Ba2MnSe4 (Fmmm, No. 69) (-1% strain applied along the [100] axis) was studied in PBEsol+DMFT (remark: not the ground state), where its maximum dynamically screened moment of a d shell in the paramagnetic state equals 3.483 μ_B and its largest unscreened (instantaneous) d-shell local moment equals 3.666 μ_B. Within r²SCAN, Ti2Nb4Ni9 (C2/m) is found to have an E_form of -0.2 eV/atom.